Calculated properties

When Ir2InGa (P4/mmm) is calculated with DFT (PBEsol), the softest optical mode frequency at q = 0 (negative if unstable) is 66.94 cm⁻¹.
We ran DFT (r2SCAN) on anatase TiO2 (+3% shear, axes [100] and [001]) and found that its mean NN distance is 1.931 Å, its distance from titanium to the closest atom in its first coordination shell is 1.929 Å and its distance from titanium to the furthest atom in its first coordination sphere is 1.988 Å.
When FeTaTeSe2 (Pm) is calculated with MS-B86bl (remark: not the ground state), the electronic density of states near the Fermi level (within about 0.4 eV) is 0.367 states/eV per atom, the spin polarization near the Fermi level is -39.38 % and the maximum site-projected spin moment is 2.725 μ_B.
We ran r2SCAN+rVV10 on BiIn3Te6 (R3m, rhombohedral) and found that its ρ_calc is 6.837 g cm⁻³, its mean NN distance is 2.965 Å, its unit-cell parameter a is 4.286 Å, its c-axis lattice parameter is 60.40 Å and its In-site bond length averaged over the 6 nearest neighbours is 3.015 Å.
We ran BEEF-vdW on Sc2TiO (Cmmm, orthorhombic) (cell parameters taken from Sc2ZrO) and found that its electronic density of states near the Fermi level (within about 0.2 eV) is 1.030 states/eV per atom and its ⟨v_F⟩ is 2.388 10⁵ m/s.
When Sr2Li2AsPO8 (Amm2, orthorhombic) is calculated with MACE-MPA-0 (machine-learned potential), the volume is 14.1 Å³/atom.
We ran DFT (PBEsol) on GaSe (Pnnm, orthorhombic) (remark: without LO-TO splitting) and found that its highest Γ-point phonon frequency is 292 cm⁻¹. As measured, GaSe (ε, P-6m2) has a highest zone-centre phonon of 308 cm⁻¹ (298 K, A1' mode, Raman).
We ran hybrid DFT (HSE06) on KYTe2 (R-3m, rhombohedral) and found that its calculated electronic band gap is 2.02 eV.
We ran r2SCAN+D3(BJ)-ATM on AgSbS2 (Pnma) and found that its average electron effective mass is 0.36 m_0.
We ran DFT (LDA) on Al5BiAs2Se3 (Pmm2, orthorhombic) and found that its average electron effective mass is 0.15 m_0.
We ran PET-OMAD-S (machine-learned potential) on Ti2TaNbCu8 (C2/m) (+1% biaxial strain in the (010) plane) and found that its volume is 13.2 Å³/atom.
When Y4ZnGe3 (P4/mmm) is calculated with PET-OMat-S (machine-learned potential), the elastic stiffness constant C44 is 11.76 GPa, the Poisson's ratio (Hill) is 0.403, the speed of sound (longitudinal, polycrystalline) is 3.787 km s⁻¹, the v_t (polycrystal) is 1.527 km s⁻¹ and the Debye temperature from elastic constants is 181.8 K.
When NiAs-type MgSe (P6_3/mmc, hexagonal) is calculated with DFT (r2SCAN), the static ε_r is 14.8.
When CuGaS2 (R-3m) is calculated with DFT (r2SCAN), the average electron effective mass is 0.31 m_0. In experiments on CuGaS2 (I-42d), the electron mass is 0.13 m_e (phase-shift-difference).
When MoO3-II (P21/m) (+1.5% biaxial strain in the (001) plane) is calculated with r2SCAN+rVV10, the softest optical mode frequency at q = 0 (negative if unstable) is 100.8 cm⁻¹.
We ran PET-OMAD-S (machine-learned potential) on MgAg2SiSe2S2 (Pc, monoclinic) and found that its volume is 22.6 Å³/atom.